Simulation summary

cubic potassium hexafluoronickelate (K2NiF6) in Fm-3m, no. 225 by r2SCAN+U shifted to the HSE06 gap → long-wavelength refractive index 1.60, ε∞ 2.56, refractive index n (λ = 589 nm) 1.63, Abbe number Vd 24, direct optical absorption onset E_onset at 1 μm⁻¹ 4.85 eV, theoretical absorption threshold measured from the band-gap energy 0.26 eV
triclinic C22H4F8O2 in P-1, no. 2 by r2SCAN+rVV10 shifted to the HSE06 gap → long-wavelength refractive index 2.03, ε∞ 4.11, refractive index n (λ = 589 nm) 2.25, static electronic birefringence 0.928, birefringence at 589 nm 1.292, direct optical absorption onset E_onset at 1 μm⁻¹ 2.73 eV
NiSnF4 in C2/c by r2SCAN+U shifted to the HSE06 gap → long-wavelength refractive index 1.67, ε∞ 2.79, refractive index n (λ = 589 nm) 1.70, static electronic birefringence 0.022, birefringence at 589 nm 0.026, Abbe number Vd 29
monoclinic gadolinium yttrium oxide (Gd3Y13O24) in C2, no. 5 by r2SCAN shifted to the HSE06 gap → long-wavelength refractive index 1.90, ε∞ 3.60, refractive index n (λ = 589 nm) 1.93, static electronic birefringence 0.000, birefringence at 589 nm 0.000, Abbe number Vd 44
monoclinic Mo4Bi2LiRbO16 in C2/c, no. 15 by r2SCAN shifted to the HSE06 gap → long-wavelength refractive index 2.20, ε∞ 4.82, refractive index n (λ = 589 nm) 2.28, static electronic birefringence 0.059, birefringence at 589 nm 0.074, Abbe number Vd 20
tetragonal sodium ytterbium molybdenum oxide (NaYbMo2O8) in I-4, no. 82 by r2SCAN shifted to the HSE06 gap → long-wavelength refractive index 1.97, ε∞ 3.89, refractive index n (λ = 589 nm) 2.00, static electronic birefringence 0.061, birefringence at 589 nm 0.064, Abbe number Vd 44
Ba3CrTi2O9 in C2/m by r2SCAN+U shifted to the HSE06 gap → long-wavelength refractive index 2.35, ε∞ 5.53, refractive index n (λ = 589 nm) 2.57, static electronic birefringence 0.118, birefringence at 589 nm 0.321, direct optical absorption onset E_onset at 1 μm⁻¹ 2.19 eV
cubic sodium vanadium bromide (Na6VBr8) in Fm-3m, no. 225 by r2SCAN+U+rVV10 shifted to the HSE06 gap → long-wavelength refractive index 1.70, ε∞ 2.88, refractive index n (λ = 589 nm) 1.72, Abbe number Vd 39, direct optical absorption onset E_onset at 1 μm⁻¹ 6.00 eV, theoretical absorption threshold measured from the band-gap energy 1.87 eV
C12H22CoO6 in P-1 by r2SCAN+rVV10 shifted to the HSE06 gap → long-wavelength refractive index 1.62, ε∞ 2.61, refractive index n (λ = 589 nm) 1.64, static electronic birefringence 0.206, birefringence at 589 nm 0.231, Abbe number Vd 34
B-type erbium monosilicate by r2SCAN shifted to the HSE06 gap → long-wavelength refractive index 1.78, ε∞ 3.15, refractive index n (λ = 589 nm) 1.79, static electronic birefringence 0.023, birefringence at 589 nm 0.025, Abbe number Vd 60 [measured: refractive index 1.825 (at 589 nm, greatest principal value)]
rhombohedral radium praseodymium bismuth oxide (Ra2PrBiO6) in R-3, no. 148 by r2SCAN shifted to the HSE06 gap → long-wavelength refractive index 2.05, ε∞ 4.20, refractive index n (λ = 589 nm) 2.11, static electronic birefringence 0.011, birefringence at 589 nm 0.012, Abbe number Vd 24
triclinic silicon pyrophosphate (SiP2O7) in P-1, no. 2 by r2SCAN shifted to the HSE06 gap → long-wavelength refractive index 1.60, ε∞ 2.56, refractive index n (λ = 589 nm) 1.61, static electronic birefringence 0.014, birefringence at 589 nm 0.015, Abbe number Vd 96
tetragonal magnesium manganese fluoride (MgMn2F6) in P4_2/mnm, no. 136 by r2SCAN+U shifted to the HSE06 gap → long-wavelength refractive index 1.46, ε∞ 2.13, refractive index n (λ = 589 nm) 1.47, static electronic birefringence 0.021, birefringence at 589 nm 0.021, Abbe number Vd 81
monoclinic barium uranium neptunium sulfide (Ba2UNpS6) in P2_1/c, no. 14 by r2SCAN+rVV10 shifted to the HSE06 gap → long-wavelength refractive index 2.85, ε∞ 8.12, refractive index n (λ = 589 nm) 1.74, static electronic birefringence 0.085, birefringence at 589 nm 0.454, direct optical absorption onset E_onset at 1 μm⁻¹ 1.16 eV
monoclinic CaBa3Sb2O9 in C2/c, no. 15 by r2SCAN shifted to the HSE06 gap → long-wavelength refractive index 1.87, ε∞ 3.50, refractive index n (λ = 589 nm) 1.90, static electronic birefringence 0.017, birefringence at 589 nm 0.018, Abbe number Vd 46
monoclinic manganous pyrophosphate (Mn2P2O7) in P2_1/c, no. 14 by r2SCAN+U shifted to the HSE06 gap → long-wavelength refractive index 1.69, ε∞ 2.86, refractive index n (λ = 589 nm) 1.71, static electronic birefringence 0.019, birefringence at 589 nm 0.020, Abbe number Vd 67 [measured: Mn2P2O7 (C2/m): refractive index 1.695 (at 589 nm)]
cubic Rb2SiCl6 in Fm-3m, no. 225 by r2SCAN+rVV10 shifted to the HSE06 gap → long-wavelength refractive index 1.72, ε∞ 2.97, refractive index n (λ = 589 nm) 1.74, Abbe number Vd 50, direct optical absorption onset E_onset at 1 μm⁻¹ 5.07 eV, theoretical absorption threshold measured from the band-gap energy 0.64 eV
tetragonal PmTeCl in P4/nmm, no. 129 by r2SCAN+rVV10 shifted to the HSE06 gap → long-wavelength refractive index 2.86, ε∞ 8.15, refractive index n (λ = 589 nm) 3.14, static electronic birefringence 0.219, birefringence at 589 nm 0.303, direct optical absorption onset E_onset at 1 μm⁻¹ 1.35 eV
tetragonal calcium bismuth telluride (Ca4Bi2Te) in I-42d, no. 122 by r2SCAN+rVV10 shifted to the HSE06 gap → long-wavelength refractive index 3.14, ε∞ 9.84, refractive index n (λ = 589 nm) 4.46, static electronic birefringence 0.022, birefringence at 589 nm 0.214, direct optical absorption onset E_onset at 1 μm⁻¹ 1.78 eV
tetragonal ZnMnLa2As2O2 in P-4m2, no. 115 by r2SCAN shifted to the HSE06 gap → long-wavelength refractive index 2.95, ε∞ 8.72, refractive index n (λ = 589 nm) 3.52, static electronic birefringence 0.240, birefringence at 589 nm 0.483, direct optical absorption onset E_onset at 1 μm⁻¹ 2.05 eV
Ca3Ce2PuN6 in C2/m by r2SCAN shifted to the HSE06 gap → long-wavelength refractive index 2.79, ε∞ 7.79, refractive index n (λ = 589 nm) 3.30, static electronic birefringence 0.395, birefringence at 589 nm 0.623, direct optical absorption onset E_onset at 1 μm⁻¹ 1.88 eV
orthorhombic MnCu2GeTe2S2 in Fmm2, no. 42 by r2SCAN shifted to the HSE06 gap → long-wavelength refractive index 3.16, ε∞ 9.99, refractive index n (λ = 589 nm) 3.26, static electronic birefringence 0.242, birefringence at 589 nm 0.534, direct optical absorption onset E_onset at 1 μm⁻¹ 1.22 eV
triclinic C5H16Cl2O9P2Zn in P-1, no. 2 by r2SCAN+rVV10 shifted to the HSE06 gap → long-wavelength refractive index 1.60, ε∞ 2.56, refractive index n (λ = 589 nm) 1.61, static electronic birefringence 0.073, birefringence at 589 nm 0.077, Abbe number Vd 63
monoclinic lutetium yttrium oxide (Lu15YO24) in C2, no. 5 by r2SCAN shifted to the HSE06 gap → long-wavelength refractive index 1.93, ε∞ 3.71, refractive index n (λ = 589 nm) 1.96, static electronic birefringence 0.001, birefringence at 589 nm 0.001, Abbe number Vd 48